First-principles data

Task: estimate the an independent-particle absorption spectrum (r²SCAN, shifted to HSE06's gap) result for B2SeS (R3m) (gap: HSE06, wavelength: 589, thickness: 500).
Answer: theoretical blueshift of the optical absorption onset from the electronic band gap 1.45 eV, index of refraction n for 589 nm light 2.61 and birefringence Δn at 589 nm 0.453

Task: estimate the an independent-particle absorption spectrum (r²SCAN+rVV10, shifted to HSE06's gap) result for CsYS2 (R-3m) (gap: HSE06, wavelength: 589, thickness: 500).
Answer: theoretical blueshift of the optical absorption onset from the electronic band gap 0.62 eV, index of refraction n for 589 nm light 2.25 and birefringence Δn at 589 nm 0.059

Q: What does an independent-particle absorption spectrum (r²SCAN+U, shifted to HSE06's gap) give for triclinic Ca12Ti11H2O33 (P1) (gap: HSE06, wavelength: 589, thickness: 500)?
A: The theoretical blueshift of the optical absorption onset from the electronic band gap is 0.65 eV, the index of refraction n for 589 nm light is 2.24 and the birefringence Δn at 589 nm is 0.024.

Q: What does an independent-particle absorption spectrum (r²SCAN, shifted to HSE06's gap) give for Ca3(BO3)2 (R-3c) (gap: HSE06, wavelength: 589, thickness: 500)?
A: The theoretical blueshift of the optical absorption onset from the electronic band gap is 0.77 eV, the index of refraction n for 589 nm light is 1.73 and the birefringence Δn at 589 nm is 0.095.

Task: estimate the an independent-particle absorption spectrum (r²SCAN, shifted to HSE06's gap) result for rhombohedral Li5Zn2N3 (R-3m) (gap: HSE06, wavelength: 589, thickness: 500).
Answer: theoretical blueshift of the optical absorption onset from the electronic band gap 0.34 eV, index of refraction n for 589 nm light 2.68 and birefringence Δn at 589 nm 0.305

Q: What does an independent-particle absorption spectrum (r²SCAN, shifted to HSE06's gap) give for LaYO3 (R-3) (gap: HSE06, wavelength: 589, thickness: 500)?
A: The theoretical blueshift of the optical absorption onset from the electronic band gap is 0.08 eV, the index of refraction n for 589 nm light is 1.96 and the birefringence Δn at 589 nm is 0.000.

Task: estimate the an independent-particle absorption spectrum (r²SCAN, shifted to HSE06's gap) result for orthorhombic K4TiSiAs4 (I222) (gap: HSE06, wavelength: 589, thickness: 500).
Answer: theoretical blueshift of the optical absorption onset from the electronic band gap 0.41 eV, index of refraction n for 589 nm light 3.08 and birefringence Δn at 589 nm 1.386